According to HSE06 (partly with r2SCAN force constants) + T-matrix and Boltzmann transport, K on C's site in 3C-SiC (F-43m) (charge +3, no free-carrier scattering, 1e20 defects/cm³, 300 K, relaxation-time approximation) (remark: the same calculation in r2SCAN missed its lab check on dopants that give free carriers; the defect's scattering is probably a little low; may not be converged in the phonon mesh; from a small supercell, whose images affect the defect strongly) has a vibrational frequency below which modes carry 50% of the phonon heat flux of 2.1 THz and a phonon mean free path Λ corresponding to a normalized cumulative thermal conductivity of 50% of 1600 nm.